Simulation summary

formula & theory & remark & bond dissociation energy (BDE) at 0 K [eV] \\
\hline
the gas-phase dissociation ZrCl2(OH)2 → ZrCl(OH)2 + Cl & CCSD(T)//ωB97X-D3(BJ) & not checked against measurements & 5.04 \\